Simulation summary

TlAu3O6 (space group C2/m), Mn substituting for Au (site 2 of 2), 1 in 9 by r2SCAN+rVV10 -> net spin magnetic moment per cell 4 μB, maximum spin magnetic moment on a single atom 3.326 μB
Cs$_2$MoOBr$_5$ (space group I4mm), F$_{\mathrm{O}}$ center, 1 in every 4 substituted by SCAN0 -> net spin magnetic moment per cell 5 μB
Sr3MoO6 (space group R-3), Sc substituting for Sr, 1 in 12 by r2SCAN+D3(BJ)-ATM -> net spin magnetic moment per cell 1 μB, maximum spin magnetic moment on a single atom 0.533 μB
ordered InP$_{0.125}$As$_{0.875}$ (space group Cm), Fe$_{\mathrm{In}}$ center (site 5 of 8), 1 in every 16 substituted by DFT-r2SCAN -> net spin magnetic moment per cell 5 μB, maximum spin magnetic moment on a single atom 3.661 μB
K$_2$SO$_3$ (space group P$\bar{3}$m1), Ba$_{\mathrm{K}}$ center (site 3 of 3), 1 in every 12 substituted by DFT-HSE06 -> net spin magnetic moment per cell 1 μB, maximum spin magnetic moment on a single atom 0.159 μB
CsLi$_2$H$_6$N$_3$ (space group Cmcm), Ge$_{\mathrm{N}}$ center (5-fold site), 1 in every 12 substituted by vdW-DF -> net spin magnetic moment per cell 1 μB, maximum spin magnetic moment on a single atom 0.507 μB
chalcopyrite CdSnP2 (space group I-42d), Mn substituting for Cd, 1 in 8 by DFT-r2SCAN -> net spin magnetic moment per cell 5 μB, maximum spin magnetic moment on a single atom 4.246 μB
phenacite-type Ge$_3$N$_4$, Be$_{\mathrm{Ge}}$ center, 1 in every 18 substituted by r2SCAN+rVV10 -> net spin magnetic moment per cell 2 μB, maximum spin magnetic moment on a single atom 0.570 μB